Simulation summary

Cs4RbCuSb2 (R-3m), +2% strain applied along the [1-100] axis; HSE06; average transverse strain: -0.680 %
In2S3 (R-3c), +1% strain applied along the [11-20] axis; HSE06; average transverse strain: -0.352 %
Mn2Ge (P63/mmc), -1% strain applied along the [0001] axis; PBEsol; average transverse strain: 0.091 %
PuGa (I4/mmm), +2.25% uniaxial strain along [110]; PBEsol; average transverse strain: -0.584 %
B2AsBi (R3m), +1% strain applied along the [11-20] axis; r2SCAN; average transverse strain: -0.148 %
Cd3Be2Se4Te (R3m), +1% strain applied along the [0001] axis; HSE06; average transverse strain: -0.327 %
Li5HCl4 (I4/mmm), +1% strain applied along the [110] axis; HSE06; average transverse strain: -0.286 %
NpCl3 (P63/m), +1% strain applied along the [0001] axis; PBEsol; average transverse strain: -0.413 %
Cd4S2SeTe (P3m1), -3% uniaxial strain along [0001]; PBEsol; average transverse strain: 1.028 %
Rb2TiBrCl5 (I4mm), +2.25% strain applied along the [110] axis; HSE06; average transverse strain: -0.718 %
NpGa3 (P4/mmm), +1.5% uniaxial strain along [110]; PBEsol (remark: not the ground state); average transverse strain: -0.358 %
CrAu2Ni (I-4m2), -1.2% uniaxial strain along [110]; PBEsol; average transverse strain: 0.360 %
LaGaN2 (P3121), -3.6% strain applied along the [0001] axis; HSE06; average transverse strain: 0.912 %
Zr2InN MAX phase, -0.5% strain applied along the [0001] axis; r2SCAN; average transverse strain: 0.155 %
MnFe4Co4Ni (P4mm), -3% strain applied along the [110] axis; PBEsol; average transverse strain: 1.329 %
AgPtCuAl5 (P4mm), +0.75% strain applied along the [001] axis; r2SCAN; average transverse strain: -0.227 %
In4SnSe8 (R3m), +1.5% uniaxial strain along [1-100]; r2SCAN; average transverse strain: -0.514 %
Ti4Mn3Rh (P4/mmm), -3% strain applied along the [110] axis; r2SCAN; average transverse strain: 1.084 %
Nb3TeI7 (P3m1), -0.8% strain applied along the [11-20] axis; r2SCAN+D3(BJ); average transverse strain: 0.171 %
NiS2 (P63mc), -1.2% uniaxial strain along [11-20]; r2SCAN+D3(BJ); average transverse strain: 0.406 %
ordered AlP0.2As0.8 (R-3m), +2.4% strain applied along the [0001] axis; r2SCAN; average transverse strain: -0.591 %
HfTiCoIn (P4mm), +2% strain applied along the [110] axis; PBEsol; average transverse strain: -0.846 %
NbMoSeTe3 (P-6m2), -2.25% strain applied along the [1-100] axis; r2SCAN+rVV10; average transverse strain: 0.641 %
YMn2SnSi (I4mm), +2% strain applied along the [110] axis; PBEsol; average transverse strain: -0.471 %
VPd5Te (P4/mmm), +1.5% strain applied along the [001] axis; PBEsol; average transverse strain: -0.556 %
SnSb3 (R-3m), -2% uniaxial strain along [11-20]; r2SCAN; average transverse strain: 0.738 %
Ir3Co (I4/mmm), +1% strain applied along the [001] axis; PBEsol; average transverse strain: -0.299 %
Zr2FeIr2CoAl2 (P-4m2), +1.5% strain applied along the [001] axis; PBEsol; average transverse strain: -0.546 %
YFe2GeP (I4mm), +2.4% uniaxial strain along [110]; r2SCAN; average transverse strain: -0.583 %
HfTiAg10 (I4/mmm), -1% uniaxial strain along [001]; r2SCAN; average transverse strain: 0.444 %
Nb5Te4 (I4/m), +3% strain applied along the [001] axis; r2SCAN; average transverse strain: -0.718 %
Rh4Co5Ni (P-6m2), +2% strain applied along the [11-20] axis; PBEsol; average transverse strain: -0.565 %